| crystal | symmetry | functional | lattice contribution to the thermal conductivity along a at room temperature (Boltzmann transport, r2SCAN functional) [W/(m K)] | b-axis κ_l at room temperature obtained by solving the BTE with the r²SCAN functional [W/(m K)] | phonon thermal conductivity along the c axis at room temperature from r2SCAN Boltzmann transport calculations [W/(m K)] | mean free path above which phonons carry half of the heat at room temperature (Boltzmann transport, r²SCAN) [nm] | isotope-pure κ_ph at room temperature, averaged over directions (BTE, r2SCAN) [W/(m K)] | four-phonon scattering fraction for heat-carrying modes at room temperature from the Boltzmann transport equation with r2SCAN [%] |
|---|---|---|---|---|---|---|---|---|
| half-Heusler ErNiBi | F-43m | r²SCAN+rVV10 | 12.91 | 12.91 | 12.91 | 39.2 | 13.04 | 6.2 |